First-principles data

rev-vdW-DF2 run on reaction MoH2Cp2* → MoH2(cyclo[CCHCHCHCH])(Cp)* + H* on Mo(110) precovered with 1.7 (Cp) per nm², supercell area of 1.75 nm² (remark: this method missed its lab check on clean surfaces' barriers; an adsorbate's ring lies on the surface, and has nearly left its metal) finished: reaction barrier measured from the adsorbed reactant = 0.95 eV
rev-vdW-DF2 run on the reaction Ru(cymene)(chd)* → Ru(chd)* + cymene* on Ru(0001) precovered with 3.8 NH per nm², 1.59 nm² cell, chd: 1,3-cyclohexadiene, cymene: p-cymene (remark: this method missed its lab check on clean surfaces' barriers; DFT didn't follow the whole path; the saddle is mainly another motion than the bond's breaking) finished: reaction barrier measured from the adsorbed reactant = 1.04 eV
r²SCAN+rVV10//rev-vdW-DF2 run on the reaction HCOOH* → COOH* + H* on Rh(111) precovered with 3.0 PF3 per nm², 1.01 nm² cell (remark: the same calculation in rev-vdW-DF2 missed its lab check on clean surfaces' barriers; the slab's lower magnetic state isn't used) finished: reaction barrier measured from the adsorbed reactant = 0.37 eV, activation energy of the reverse reaction from the separately adsorbed products = 1.10 eV
r²SCAN+rVV10//rev-vdW-DF2 run on dissociation of adsorbed HCHO to adsorbed CH2 and O on Ir(111) with 3.1 preadsorbed acetylacetonate ligands per nm², 1.61 nm² cell, acac: acetylacetonate (remark: the same calculation in rev-vdW-DF2 missed its lab check on clean surfaces' barriers; the layer rearranges into a higher form than its reference, and a lower one may exist; the layer has a lower arrangement that the search missed; the barrier may be too high, as the path starts above the reactants' lowest state; the search may have missed a lower arrangement of the layer) finished: reaction barrier measured from the adsorbed reactant = 1.50 eV